{"formula": "HfZrSe2Te2", "case": "sheet, +1.5% uniaxial strain along a shortest lattice vector", "xc": "DFT (PBE)", "calculated energy gap [eV]": 0.00}
{"formula": "yttrium orthoaluminate (YAlO3)", "sg": "R3m", "xc": "rSCAN", "formation energy per atom [eV per atom]": -3.24, "measured": "YAlO3 (perovskite, Pnma): formation enthalpy = -1813.4 kJ/mol (298 K)"}
{"formula": "Nb3Cu", "sg": "Pm-3m", "xc": "MS2", "electronic density of states near the Fermi level (within about 0.2 eV) [states/eV per atom]": 1.266, "average electron speed at the Fermi level [10⁵ m/s]": 3.686}
{"formula": "beta-palladium hydride", "case": "+0.8% biaxial strain in the (001) plane", "xc": "r2SCAN meta-GGA", "electronic density of states near the Fermi level (within about 0.2 eV) [states/eV per atom]": 0.229, "average electron speed at the Fermi level [10⁵ m/s]": 7.915, "E(ε) − E(0) [meV/atom]": 0.288, "half-trace of the in-plane stress tensor (compression negative) [GPa]": 0.694}
{"formula": "sodium germanate (Na2GeO3)", "sg": "Cmc2_1", "case": "+2.25% biaxial strain in the (001) plane", "xc": "GW (G₀W₀@PBEsol)", "calculated energy gap [eV]": 5.51}
{"formula": "Ta6O13", "sg": "C2/m", "case": "+0.8% biaxial strain in the (001) plane", "xc": "DFT (PBE)", "first-shell Ta bond distance (max.) [Å]": 2.179, "εzz (z normal to the (001) plane) [%]": -0.393}
{"formula": "SnHf2SiO8", "sg": "Immm", "xc": "DFT (PBE)", "CBM effective mass [m_e]": 0.38}
{"formula": "magnesium orthotitanate (Mg2TiO4)", "sg": "P-3m1", "case": "on the lattice of Mg2SiO4", "xc": "DFT (PBEsol)", "mean distance to the closest neighbouring atom [Å]": 1.851, "average Ti-site bond length (4 nearest neighbors) [Å]": 1.799}